DFT results

PBEsol on HSE06 geometries run on GaP (gallium monophosphide), P vacancy defect complexed with substitutional Cd on the Ga site (Vac_P–Cd_Ga), charge +1, spin 1/2, about Cs symmetry, nucleus: P with 4 Ga at 2.36 Å, 5.79 Å from the atom with the most spin, mean of 2 alike (remark: this charge is never the stable one; the isotropic part lacks core polarization; in a test radical the isotropic part was over 25% off the all-electron value) finished: isotropic ³¹P hyperfine coupling a = 15.7 MHz, axial ³¹P hyperfine coupling b (A∥ = a + 2b) = 1.35 MHz